With rev-vdW-DF2, we obtain for the MoSi2(10-11) surface reaction HCO* → CH* + O* (hexagonal crystal structure, Si-terminated slab) (remark: this method missed its lab check) an activation energy from the adsorbed reactant of 0.44 eV. With DD-r2SCAN, we obtain for carbon incorporated on the oxygen sublattice in hexagonal La2O3 (most stable geometry for each charge state) (remark: not checked against measurements) a (−/2−) defect level above the top of the valence band of 4.26 eV, a ∂(ε(-1/-2) − E_VBM)/∂P of 22 meV/GPa and a pressure dependence of the (-1/-2) level depth below EC, d(EC − ET)/dP of -19 meV/GPa. With r2SCAN+rVV10, we obtain for CH3 adsorbed at the bare (0001) face of α-Al2O3 (adsorbed without dissociation, 0.73/nm²) an adsorption-induced deformation energy of the surface of 0.12 eV, a deformation energy of the adsorbate of 0.02 eV, an interaction energy of adsorbate and substrate frozen in their adsorbed geometries of -0.81 eV, a non-local van der Waals contribution to the adsorption energy of -0.11 eV, a zero-point vibrational energy difference upon adsorption of 0.08 eV and a highest harmonic ν̃ of the adsorbate of 3252 cm^-1. With LDA on r2SCAN+rVV10 geometries, we obtain for an unsupported (011) nanosheet comprising 8 cationic layers of m-Hf0.5Zr0.5O2 (P21/c) (ordering: alternating Hf/Zr planes, surface substitution: O → NH, 1 per face per cell, cell area: 38 Å²) (remark: not checked against measurements) a surface energy σ (mean of both faces, relative to the crystal and free NH3 and H2O at 0 K) of 2.18 J m⁻², an energy above the monoclinic bulk (space group P21/c), with NH3 and H2O referenced to the free molecules at 0 K of 639.0 meV per cation and a reaction energy relative to the bare film per O replaced by NH, with NH3 consumed and H2O released (negative if favorable) of 0.990 eV. Calculations on WO2* → WO* + O* on the Si-terminated tetragonal WSi2(112) surface with r2SCAN+rVV10//rev-vdW-DF2 (remark: the same calculation in rev-vdW-DF2 missed its lab check; the surface itself rearranges) yield an activation energy from the adsorbed reactant of 1.59 eV. With transition-state theory on r2SCAN+rVV10, we obtain for the reaction [C2F3O2]* + HfCl4 → Cl* + [C2F3O2]HfCl3* at a full inhibitor layer of CF3COOH (bound by CF3COOH → C2O2F3* + ½ H2; 6.1 per nm²) on clean Cu(111) (10 Pa gas pressure, 1.48 nm² cell) (remark: not checked against measurements; a chelated product may be lower; from a constrained structure, not a true saddle; the top may be a constrained point on the way into the layer; with estimated vibrations) a log10 of the net rate per site in s⁻¹ at 150 °C, ignoring competing reactions of -14.4, a log10 of the net rate per site in s⁻¹ at 250 °C, ignoring competing reactions of -11.6 and a log10 of the net rate per site in s⁻¹ at 350 °C, ignoring competing reactions of -9.8. Calculations on silicon (100) surface, initially bare with p(2×2) buckled dimers, with 1.7 × 10¹⁴ H atoms/cm² adsorbed (1.18 nm² surface cell) with HSE06//r2SCAN+rVV10 (remark: r2SCAN+rVV10 missed its lab check on level shifts) yield a shift of the vacuum level from the unmodified surface, relative to the potential deep in the slab of -0.10 eV. Calculations on Al(Me-amd)(C2H5)2(ads) → Al(C2H5)2(ads) + Me-amd(ads) on RhAl(110) (Al/Rh-terminated) (Me-amd: N,N'-dimethylacetamidinate) with harmonic transition-state theory on RPBE//rev-vdW-DF2 (remark: only an estimate, as no saddle converged; the reactant is unbound in this method, so this means little) yield a log10 of the rate constant of the forward reaction in s⁻¹ at 200 °C of 11.8, a log10 of the rate constant of the forward reaction in s⁻¹ at 300 °C of 12.0 and a log10 of the rate constant of the forward reaction in s⁻¹ at 400 °C of 12.1. Calculations on Mg at the coincidence interface of Ru(0001) with β-Si3N4(0001) (one solute atom per 1.58 nm², matched at 25:3 surface cells, rotated by 30°, Si3N4 strained by 2.6% and 2.6%) with RPBE (remark: not checked against measurements; an idealized interface, with no sites tried inside the Si3N4) yield a solute binding energy at the most stable site relative to a substitutional site in bulk Ru, negative if bound of -1.68 eV. With r2SCAN+rVV10//rev-vdW-DF2, we obtain for the reaction SiI3CH3* → CH3* + SiI3* on Mo(110) (remark: the same calculation in rev-vdW-DF2 missed its lab check; it probably has a faster way to split; only an estimate, as no saddle converged; a reactant or product has no intact minimum) a transition-state energy relative to the gas-phase reactant of -1.22 eV. With ωB97X-D3(BJ), we obtain for an intermediate of the gas-phase insertion AlH(CH3)2 + SiCl2 → Al(SiHCl2)(CH3)2 (singlet, with both the old and the new bonds, off the path) an entropy change from the isolated reactants at 298 K and 1 bar of -168.4 J/(mol K), an aluminum–chlorine interatomic distance for the additional bond joining the reactants of 2.27 Å, a Mayer bond order (MBO) of the additional Al–Cl bond linking the reactants of 0.65 and a total Hirshfeld charge of the reactant 1 fragment of 0.04 e. Calculations on a lithium interstitial in zinc-blende SiC (1E20 defects/cc, defect charge +1, free-carrier scattering off) with HSE06 (partly with r2SCAN force constants) + T-matrix and Boltzmann transport (remark: the same calculation in r2SCAN missed its lab check on dopants that give free carriers; the defect's scattering is probably a little low; may not be converged in the phonon mesh) yield a loss of lattice thermal conductivity (LTC) at room temperature of 23 % and an added lattice thermal resistivity Δ(1/κL) at room temperature of 0.56 m K/kW. Calculations on a freestanding 0.92 nm thick membrane with (100) surface orientation, made of ZrN (space group Fm-3m, no. 225) (4 atomic layers thick, [011] transport direction, T = 300 K) with RPBE on rescaled r2SCAN geometries (remark: not checked against measurements) yield a ballistic conductance normalised to width of 12.4 G₀/nm, a G_ballistic/A of 1.04 ×10¹⁵ S/m², a ballistic conductance per unit area normalised by its bulk value of 0.938 and a conductivity relative to bulk at the same constant relaxation time of 0.773. Calculations on the gas-phase dissociative electron attachment e⁻ + GaMe2(dmae) → GaMe(dmae) + CH3⁻ (dmae: 2-dimethylaminoethoxo) with r2SCAN-D4//ωB97X-D3(BJ) (remark: not checked against measurements) yield an Eth (thermochemical, 0 K) of 3.15 eV. Calculations on an O atom (neighbours Ga at 1.84 Å (which has 5 O), Ga at 1.85 Å (3 O), Zn at 2.04 Å (5 O); 3.24 Å from the defect) at an O vacancy (charge +1; the missing O was bonded to 3 Ga; nearest metals Ga at 1.6 Å, Ga at 2.7 Å, Ga at 2.8 Å, Ga at 3.1 Å and Ga at 3.4 Å) in amorphous Ga-Zn mixed oxide with a molar Ga-to-Zn ratio of 5:1 with HSE06 on r2SCAN geometries (remark: a learned potential made the glass; this form is never the stable one in HSE06) yield a Ns↑ − Ns↓ in the atom's PAW sphere of 0.007 electrons and an atomic p spin population (PAW sphere) of 0.060 electrons. With r²SCAN, we obtain for an O atom (neighbours Ga at 1.90 Å (which has 5 O), Ga at 1.96 Å (5 O), Zn at 2.03 Å (4 O), Zn at 2.12 Å (5 O); 2.67 Å from the defect) at interstitial H (charge 0; as H on metal; nearest metals Zn at 1.6 Å, Ga at 2.5 Å, Zn at 2.8 Å, Ga at 3.0 Å and In at 3.2 Å) in amorphous indium gallium zinc oxide with an atomic ratio of In:Ga:Zn = 1:3:2 (remark: a learned potential made the glass; the structure isn't a minimum in HSE06; this form is never the stable one in HSE06) a Ns↑ − Ns↓ in the atom's PAW sphere of 0.004 electrons and an atomic p spin population (PAW sphere) of 0.085 electrons. With PBE0-D3(BJ) on r2SCAN+rVV10 geometries, we obtain for the reaction Si-O + NH3 → Si-NH2 + H-O of one molecule with one Si-O bond in a-SiO2 (1 OH per 6 Si, Si36O75H6 supercell) (one scissile bond of 1.64 Å selected for a low-lying transition state, with 4 O around the target Si and 2 Si around the leaving O, whose other bond is at 120° to it) (remark: barely checked against measurements; the glass is a bond-switching model; probably about 0.2 eV too low, to judge by coupled cluster on molecules) an energy of the activated complex relative to the free gas and the bare glass of 0.31 eV and an activation energy relative to the molecule's lowest-energy state next to the bond of 0.90 eV. Calculations on the reaction Ru(C6H6)(chd)* → Ru(cyclo[CH2CHCHCHCHCH])(C6H6)* + H* on Ru(0001) precovered with 1.3 chd per nm² (1.59 nm² cell, chd: 1,3-cyclohexadiene) with harmonic transition-state theory on optB88-vdW//rev-vdW-DF2 (remark: the same calculation in rev-vdW-DF2 missed its lab check on clean surfaces' barriers; the search may have missed a lower arrangement of the layer; may be too fast, as any rise to the separated fragments isn't counted) yield a log10 of the rate constant of the forward reaction in s⁻¹ at 200 °C of 5.0, a log10 of the rate constant of the forward reaction in s⁻¹ at 300 °C of 6.4 and a log10 of the rate constant of the forward reaction in s⁻¹ at 400 °C of 7.4. Calculations on a vacuum-separated ZrO2 (101) slab containing 12 cation planes and constructed from the non-centrosymmetric orthorhombic structure (space group Pca2_1) (spontaneous polarization along c, (1×2) supercell, 1 O²⁻/74 Å² shifted from the − face to the + face) with r2SCAN+rVV10 (remark: not checked against measurements) yield a normalised mid-film polar displacement δ/δ_bulk along the bulk displacement direction of 105 %, an absolute in-plane polar displacement of the cations with respect to the anions at mid-film of 0.208 Å and a polar displacement of cations relative to anions at the film center, toward the positive surface of 0.223 Å. Calculations on RuO4 adsorbed on NH2/NH3-terminated AlN(0001), 3 NH2 and 1 NH3 per 4 top Al atoms (adsorbed without dissociation, 1.00/nm²) with r2SCAN+rVV10 (remark: not checked against measurements; the gap nearly closes, so it's sensitive to the cell and method; the slab has an unscreened polarization field) yield a ΔE_ads (negative means binding) of -0.50 eV. With ωB97M-V//r2SCAN+rVV10 with a CCSD(T) cluster correction, we obtain for the etch step (*O)2SiF2 + HCl(g) → (*O)SiClF2 + *OH (HCl breaking the Si-O back bond) on hydroxylated α-quartz SiO2(0001) surface with a geminal silanol density of 9.7 OH/nm² (1.44 nm² surface cell) (remark: not checked against measurements) an adsorption energy of the reactant in the initial state, negative when bound of -0.48 eV and a ΔE_rxn (separated reactants → product) of 0.79 eV. With transition-state theory on HSE06-D3(BJ)//r2SCAN+rVV10, we obtain for bis(ethylcyclopentadienyl)ruthenium adsorbed on a full inhibitor layer of ethanol (bound by EtOH + OH* → C2H5O* + H2O; 4.7 per nm²) on a-Ta2O5 with an OH site density of 4.7 sites/nm² (1.27 nm² supercell) (remark: not checked against measurements; one patch of a glass that a learned potential made; the slab has a lower form; with estimated vibrations) a log10 of the rate coefficient for molecular desorption in s⁻¹ at 150 °C of 11.3 and a log10 of the rate coefficient for molecular desorption in s⁻¹ at 250 °C of 12.7. Calculations on N_O in amorphous In-Ga-Zn-O (In:Ga:Zn = 2:3:1) (O site with bonds of 1.86 Å to Ga, 2.05 Å to Zn, and 2.10 and 2.30 Å to In before substitution) with DD-PBE0 (remark: a learned potential made the glass; not checked against measurements, and a related check on crystals missed; one site in one model) yield a V_O filling energy per ½N2 (charge 0 vacant, -1 occupied, εF at the CBM, negative if energy is released) of -0.04 eV and a V_O filling energy per ½N2 (charge +2 vacant, -1 occupied, εF at the CBM, negative if energy is released) of -0.22 eV. With PBEsol + Boltzmann transport with a constant mean free path, we obtain for SrAu2In2 (space group Pnma) (r2SCAN structure, axes b < a < c) (remark: not checked against measurements) a transverse orbital magnetoresistance Δρ/ρ at Bλ = 100 T nm (averaged over three axes) of 5.8 %, a transverse orbital magnetoresistance Δρ/ρ at Bλ = 1000 T nm (averaged over three axes) of 110 %, a longitudinal orbital MR (three-axis average, field × mean free path = 100 T nm) of 2.9 % and a longitudinal orbital MR (three-axis average, field × mean free path = 1000 T nm) of 37 %. With HSE06, we obtain for lanthanum incorporated on the germanium sublattice in α-quartz GeO2 (remark: this charge state isn't settled) a d_min(La–O), q = +3 of 2.15 Å, a displacement of La from the lattice site in charge state +3 of 2.05 Å, a d_min(La–O), q = +1 of 2.19 Å, a displacement of La from the lattice site in charge state +1 of 1.47 Å, a d_min(La–O), q = -1 of 2.22 Å and a displacement of La from the lattice site in charge state -1 of 0.31 Å. Calculations on a C atom (in C2H6In; bonded to 3 H and In; one of 2 alike) of the adsorbed product of the step O-H* + InMe3 → O-InMe2* + CH4 on hydroxylated wurtzite ZnO(0001), with 5.6 bridging OH per nm² (coverage 0.92 per nm²) with r2SCAN ΔSCF on r2SCAN+rVV10 geometries (remark: its lab check passed, but had no case like this; the slab has an unscreened polarization field; the slab's own field lowers the top's lines by roughly 0.2 eV against the substrate's; the product may have lower forms) yield an EB(C 1s) (adsorbate-free surface E_vac = 0, calibrated to one experimental line) of 287.10 eV. Calculations on Se-site Cl in free-standing InSe single layer with HSE06 (remark: depends on the cell's size; not checked against measurements) yield an uncharged-defect formation energy (μ from Cl2 gas and solid Se) of 0.82 eV. Calculations on As in place of one Ni atom 3.8 Å below the Ni-terminated δ-Ni2Si(100) surface (axes b < a < c, As relaxes off the site) with r2SCAN+rVV10 on rescaled rev-vdW-DF2 geometries (remark: the same calculation in rev-vdW-DF2 missed its lab check on pure metals; the clean slab may be magnetic; a host atom moved far off its site) yield an As-for-Ni substitutional energy with μ(As) = E(AsH3, gas) − (3/2)E(H2, gas) and μ(Ni) = E(FM bulk Ni) per atom of 1.21 eV. Calculations on the gas-phase reaction SiH3OCH3 → SiH2OCH3 + H with a collision-limit estimate on CCSD(T)//PBE0-D3(BJ) with Lindemann falloff (remark: not checked against measurements) yield a log10 of the upper limit to the rate constant in s⁻¹ at 300 °C in 100 Pa of N2 of -18.3. With HSE06 on r2SCAN+rVV10 geometries, we obtain for a free-standing (001) film of 8 cation layers cut from monoclinic (P21/c) HfO2 (in-plane lattice relaxed, with areas as cut, bare) (remark: not checked against measurements; the k-mesh can miss a band edge) an ionization energy averaged over both surfaces of 8.46 eV, a χ (mean of both faces) of 2.90 eV and a calculated energy band gap (counting any surface states) of 5.56 eV. Calculations on F on As's site in zinc-blende InAs (space group F-43m) (neutral, F relaxed off the site, like an interstitial beside a vacancy, 1e20 defects/cm³) with PBEsol (partly with r2SCAN force constants) + T-matrix and Boltzmann transport (remark: the same calculation in r2SCAN missed its lab check; the host's gap nearly or wholly closes in this functional; rough, as an atom is too loosely held to be harmonic) yield an average mass-only phonon-defect scattering rate at 0.5 THz of 0.017 ns⁻¹, an average mass-only phonon-defect scattering rate at 1 THz of 0.41 ns⁻¹, an average mass-only phonon-defect scattering rate at 1.5 THz of 6.1 ns⁻¹ and an average mass-only phonon-defect scattering rate at 2 THz of 7.3 ns⁻¹. With r2SCAN-D4//ωB97X-D3(BJ), we obtain for the gas-phase ion-pair formation e⁻ + RhH(OAc)2 → RhH(OAc)⁺ + OAc⁻ + e⁻ (remark: not checked against measurements) an Eth (thermochemical, 0 K) of 8.94 eV.